{"compound": "MnRhZrO₅", "space_group": "R3m", "method": "r²SCAN+U", "remark": "the magnetic order is undecided", "largest atomic moment [μB]": 3.62, "magnetisation [T]": 0.50, "size of the spin polarisation at Fermi level [%]": 27, "lead of parallel spins over the best other order [meV per magnetic atom]": -4}